| Compound | Space group | Theory | Remark | Shortest wavelength at which a waveguide's dispersion is anomalous [nm] |
|---|---|---|---|---|
| KCdGeAs₂ | P-1, no. 2 | MPB, on r²SCAN+rVV10 with the gap of HSE06 | the shortest wavelength that was tried | 1039 |
| rhombohedral bismuth telluride | - | MPB, on r²SCAN+rVV10 with the gap of HSE06 | the shortest wavelength that was tried | 1610 |